DFT results

CaBe2P2 in P-3m1, (11-20) surface, 9.3 Å film by mTASK => E_vac − E_CBM 1.67 eV
tetragonal Cd1 Sn4 Te5(110) in I4/mmm, 9.4 Å film by HSE => E_vac − E_CBM 3.96 eV
MgCdZnSe3 in P63mc, (10-10) surface, 3.6 Å film by r²SCAN+D3(BJ) => E_vac − E_CBM 3.23 eV
ordered GaSe0.5S0.5, point defect Se_Ga× (next to 1 Ga, 1 S and 2 Se) in a sheet, 32-atom cell by r²SCAN (remark: doubtful) => E_vac − E_CBM 5.08 eV
trigonal F6 Sr1 Zn2(11-20) in P-31m, 10.6 Å film by GGA-PBEsol => E_vac − E_CBM 3.42 eV
rhombohedral ordered Hg0.25Zn0.75S0.75Se0.25(11-20) in R3m, 3.9 Å film by r²SCAN => E_vac − E_CBM 3.64 eV
RbAg3Se2 in C2/m, (110) surface, 8.3 Å film by r²SCAN+SOC => E_vac − E_CBM 2.66 eV
orthorhombic Br1 I1 Pb1(001) in Pnma, 10.6 Å film by HSE => E_vac − E_CBM 3.97 eV
rhombohedral O3 Si1 Zn1(11-20) in R3m, 7.8 Å film by HSE => E_vac − E_CBM 3.55 eV
monoclinic ordered SnS0.2Se0.8(100) in C2/m, 12.1 Å film by HLE16 => E_vac − E_CBM 4.74 eV
tetragonal Li2 O1(001) in P4_2/mnm, 9.2 Å film by GGA-PBEsol => E_vac − E_CBM 1.80 eV
CuF3, neutral F vacancy in a sheet, 32-atom cell by rMS-RPBEl (remark: doubtful) => E_vac − E_CBM 8.28 eV
Sn3SeTe2 in P-3m1, (11-20) surface, 8.7 Å film by MGGAC => E_vac − E_CBM 3.98 eV
SiSTe in P21/c, sheet, 1 layer by TASK => E_vac − E_CBM 2.81 eV
monoclinic ordered Sn0.5Ge0.5Se2 in C2/c, ultrathin sheet, 1 layer by rVV10 => E_vac − E_CBM 5.72 eV
As1 Cl1 Te1, ultrathin sheet by GGA-PBEsol (remark: doubtful) => E_vac − E_CBM 3.66 eV